DFT results

| Compound | Space group | Method | Remark | Formation energy referenced to the P-4m2 phases of MgMnTe2 and MgMnSe2 [meV/atom] |
|---|---|---|---|---|
| Mg2Mn2SeTe3 | Fmm2, orthorhombic | WC | not the ground state; doubtful: it includes the strain energy of another functional's geometry | 7.242 |
| MgMnTeSe | Pmm2 | CAM-B3LYP | doubtful: it includes the strain energy of another functional's geometry | 20.95 |